Task: estimate the r²SCAN-D4//ωB97X-D3(BJ) result for the electron-induced loss of a singly charged fluorine cation from gas-phase GeH2FCl leaving neutral GeH2Cl and 2 free electrons (remark: not checked against measurements).
Answer: thermodynamic threshold energy at 0 K 22.82 eV

Task: estimate the optB88-vdW//rev-vdW-DF2 result for the dissociation of adsorbed CH3C(O)2CHC(CH3)O into adsorbed acetylacetonate and adsorbed O on Rh(111) (acac: acetylacetonate) (remark: the same calculation in rev-vdW-DF2 missed its lab check).
Answer: reaction barrier measured from the adsorbed reactant 0.16 eV

Q: What does transition-state theory on rev-vdW-DF2//r²SCAN+rVV10 give for the reaction [C4H12NSi]* + Ru(cymene)(chd) → [C4H12NSi]Ru(cymene)* + chd (Ru(cymene)(chd) = (1,3-cyclohexadiene)(p-cymene)ruthenium) at a full inhibitor layer of bis(dimethylamino)dimethylsilane (bound by SiMe2(NMe2)2 + H* → SiC4H12N* + C2H7N; 0.7 per nm²) on methylated a-SiO2 representing SiOCH, with surface densities of 2.8 nm⁻² for Si-CH3 and 1.4 nm⁻² for OH (1.45 nm² cell, gas at 10 Pa) (remark: not checked against measurements; from a constrained structure, not a true saddle; one patch of a glass that a learned potential made; the products lie above the transition state; the slab may have a lower form; the top may be a constrained point on the way into the layer; with estimated vibrations)?
A: The log10(r_net / s⁻¹) per site at 150 °C, competing reactions neglected is -25.6, the log10(r_net / s⁻¹) per site at 250 °C, competing reactions neglected is -20.7 and the log10(r_net / s⁻¹) per site at 350 °C, competing reactions neglected is -17.5.

Q: What does HSE06 (partly with r²SCAN force constants) + T-matrix and Boltzmann transport give for interstitial sodium in cubic diamond (C) (charge +1, no free-carrier scattering, 1e20 defects/cm³) (remark: the same calculation in r2SCAN missed its lab check on dopants that give free carriers; from a small supercell, whose images affect the defect strongly)?
A: The 200 K lattice thermal conductivity is 1450 W/(m·K), the 400 K lattice thermal conductivity is 499 W/(m·K) and the 600 K lattice thermal conductivity is 390 W/(m·K).

Task: estimate the HSE06 on r²SCAN geometries result for Ge:P (Fd-3m, [P] = 8.1×10²⁰ cm⁻³, 1.85% of Ge sites) (periodic array of neutral dopants, at the undoped r2SCAN lattice, no spin-orbit coupling, conduction band edge taken at L) (remark: not checked against measurements).
Answer: Γ-valley offset from the conduction band edge in the undoped material -0.035 eV, Δ-valley energy at 0.81 Γ–X relative to the CBM (undoped) 0.318 eV and doping-induced change in the Δ-valley energy (k = 0.81 ΓX) relative to the conduction band edge 0.081 eV

Task: estimate the r²SCAN+rVV10 result for one H2 molecule in C96H54 model of a-C:H at 36 at% H (at one cell's bottleneck, in a ring of 26 C atoms, centred 1.43 Å from the nearest atom of the undisturbed glass, closest contact H to H 1.68 Å) (remark: the glass is a bond-switching model).
Answer: diffusion jump length λ 7.0 Å, maximum net displacement of a glass atom in the jump over the barrier 0.1 Å, barrier height of that single hop above the higher of its two minima, at coarser numerical settings 0.80 eV and migration energy Em for that individual jump from its deeper side, computed with coarser settings 0.91 eV

Q: What does PBEsol on rescaled r²SCAN geometries (VASP) give for Tl on Ge's site at the extrinsic stacking fault on (111) in Ge (Fd-3m) (charge -1) (remark: not checked against measurements)?
A: The segregation energy at the site closest to the fault plane (negative = bound) is 0.020 eV and the minimum segregation energy among sites near the fault, negative if attractive is -0.024 eV.

Task: estimate the PBEsol result for the band of the O-H stretch of OH bonded to two Hf (the higher in wavenumber of 2 such; one mode per cell) at the reacting site after the step O-HfCl3* + H2O → O-HfCl2(OH)* + HCl (earlier: HfCl4 binds at O-H and loses Cl as HCl) on hydroxylated monoclinic HfO2(-111), with 2.3 terminal OH and 2.3 bridging OH per nm² (1.3 nm² cell) (remark: not checked against measurements; the product may have lower forms; rough, from few k-points).
Answer: per-cell infrared absorption intensity summed over x and y in the surface plane 230 km/mol

Q: What does B3LYP-D4/C-PCM give for the second transition state in the aqueous oxidation of the Si-Si bond of SiH2(OH)-Si(GeH3)3 (a cluster model of SiGe) by peracetic acid (3 further explicit waters, etchant at 1 mol/L, multistep oxidation; at this point: Si-O forms, Si-Si breaks and O-O breaks)?
A: The internuclear distance of the scissile Si–Si bond to the leaving group is 2.423 Å and the modulus of the imaginary frequency ωi is 355 cm⁻¹.

Q: What does r²SCAN+rVV10 give for one Ti atom on free-standing single-layer h-BN with a tetravacancy (one N and its three neighbours) having 6 H-terminated rim atoms, one H each (where it lands)?
A: The Bader partial charge of titanium is 0.37 e, the Hirshfeld atomic spin moment, Ti is 3.20 μ_B, the net spin magnetization is 4 μ_B, the minimum Ti–N distance is 2.42 Å and the minimum Ti–B distance is 2.46 Å.

Task: estimate the RPBE on rescaled r²SCAN geometries result for a neutral aluminum monovacancy in Ni2Al3 (P-3m1) (the lowest of the inequivalent Al sites, removed Al referred to the pure element) (remark: not checked against measurements).
Answer: E_form 2.75 eV

Task: estimate the RPBE//r²SCAN+rVV10 result for the etch step *Zn + *OH + HF(g) + H2O(g) → *Zn-F + H2O(g) + H2O(g) (HF turning OH into H2O, with H2O as the proton's relay, with its F going to Zn) on a-InGaZnO4 with 6.9 OH/nm² (1.16 nm² cell) (remark: not checked against measurements; one patch of a glass that a learned potential made; the surface is metastable, as it has a lower form).
Answer: co-adsorption energy of both molecules before reaction (negative if bound) -1.20 eV, ΔE_rxn (separated reactants → separated products) 0.51 eV, reaction energy from the separated reactants to the separated products, at the best site found -0.33 eV and ΔE from separated reactants to adsorbed products, prior to desorption -0.86 eV

Task: estimate the r2SCAN result for P42/nmc ZrO2 containing 6.25 cation% Sc, compensating O vacancies on 1.56% and further uncompensated O vacancies on 1.56% of the O sites (stress-free, one quasi-random Zr30Sc2O62 cell) (remark: not checked against measurements).
Answer: one third of the trace of the optical dielectric tensor 5.23

Task: estimate the ωB97M-V/SMD//B3LYP-D4 with 12 explicit outer waters result for [Cu(C3H10N2)(H2O)3]²⁺(aq) (square pyramidal, doublet, ligand bound by 2 amine N; ligand, in any protonation state: 1,3-diaminopropane).
Answer: net intrinsic atomic orbital charge of the outer-sphere water molecules 0.51 e

Task: estimate the r²SCAN-D4//ωB97X-D3(BJ) result for the gas-phase dissociative ionization e⁻ + YCl3(NH3) → YCl3 + NH3⁺ + 2 e⁻ (remark: not checked against measurements).
Answer: thermodynamic threshold energy at 0 K 11.39 eV

Task: estimate the RPBE on r²SCAN geometries result for vacancy-assisted zinc migration in HfN (Fm-3m) (on N's site, paired with a vacancy of N) (remark: the same calculation in r2SCAN missed its lab check).
Answer: Q at fixed vacancy concentration 3.04 eV

Task: estimate the r²SCAN ΔSCF on r²SCAN+rVV10 geometries result for a C atom (bonded to 3 H and Pt; 5.4 Å above the adsorbate-free surface's top heavy atom) of intact adsorbed Pt(MeCp)Me3 on Ir(111), with a quarter layer of O in fcc hollows (2×2) (coverage 0.98 per nm²) (remark: not checked against measurements).
Answer: initial-state part of the C 1s shift (relative to C bonded to 3 H and Pt in gaseous Pt(MeCp)Me3, after adding the adsorbate-free surface's work function) 2.34 eV

Q: What does rev-vdW-DF2//r²SCAN+rVV10 give for the reaction Ta(NMe2)5 → C10H29N5Ta* + H* (by C-H scission; Ta(NMe2)5 = pentakis(dimethylamido)tantalum) on clean Co(0001) (0.84 nm² cell) (remark: not checked against measurements)?
A: The ΔE_rxn (separated reactants → adsorbed products, surface annealed) is -1.42 eV.

Task: estimate the PBE0-D3(BJ)//ωB97X-D3(BJ) result for the gas-phase dissociative ionization e⁻ + Ti(iPr)Cl3 → Ti(iPr)Cl2⁺ + Cl + 2 e⁻ (remark: not checked against measurements).
Answer: thermodynamic threshold energy at 0 K 11.63 eV

Q: What does ωB97M-V/C-PCM//B3LYP-D4 give for the reaction of NH2OH, via its O atom, with the SiO2 cluster model Si(OH)2F-OSi(OH)3 that breaks the Si–O bond in aqueous solution (3 further explicit waters, etchant at 1 mol/L, associative path) (remark: this method missed its lab check)?
A: The G_rel of the reactant complex (RC) at 25 °C, with the infinitely separated reactants set to zero is 10.4 kJ/mol, the Gibbs free energy of the first transition state (Si-O bond formation) relative to the separated reactants at 25 °C is 29.1 kJ/mol, the Gibbs free energy of the first intermediate (adduct) relative to the separated reactants at 25 °C is 10.7 kJ/mol, the Gibbs free energy change from the separated reactants to the second intermediate, an adduct, at 25 °C is 70.7 kJ/mol, the Gibbs free energy of TS3 (Si-O bond cleavage) relative to the separated reactants at 25 °C is 75.7 kJ/mol and the product-complex free energy at 25 °C, referenced to the free reactants is 35.9 kJ/mol.

Q: What does r2SCAN give for orthorhombic V2C (r2SCAN structure, axes a < c < b)?
A: The ⟨vF⟩ is 2.52 ×10⁵ m/s.

Q: What does r2SCAN give for wurtzite GaN with charge-compensating vacancies on 4.17% of cation sites and 4.17% of N sites (stress-free, Ga46N46 cell) (remark: not checked against measurements)?
A: The squared thickness-mode coupling factor k_t² is 0.8 %.

Task: estimate the LAK on r²SCAN geometries result for a Zn atom (bonded to 4 O; 3.60 Å from the defect) at an O vacancy holding one H (charge -1; as H on metal; the missing O was bonded to 1 In, 2 Ga and 1 Zn; nearest metals Ga at 1.7 Å, Ga at 1.7 Å, Zn at 1.9 Å, In at 2.6 Å and Ga at 3.2 Å) in amorphous In-Ga-Zn oxide (In:Ga:Zn = 1:3:6) (remark: such values missed their lab check; a learned potential made the glass; metals trap two of the electrons, and in HSE06 such forms are almost never as stable as charge +1).
Answer: C_Q(⁶⁷Zn) 49.3 MHz

Task: estimate the r²SCAN ΔSCF on r²SCAN+rVV10 geometries result for a C atom (in C2H6Al; bonded to 3 H and Al, and to Al of the surface) of reacted AlMe2Cl (split into C2H6Al (on Al and F) and Cl (on Al)) on AlN(0001) with a 3:4 ratio of adsorbed F to top-layer Al (coverage 1.00 per nm²) (remark: its lab check passed, but had no case like this; the slab has an unscreened polarization field; the slab's own field lowers the top's lines by roughly 0.55 eV against the substrate's; other products may be lower).
Answer: C 1s XPS binding energy referred to the vacuum level of the surface before adsorption and calibrated to a single measured peak 290.40 eV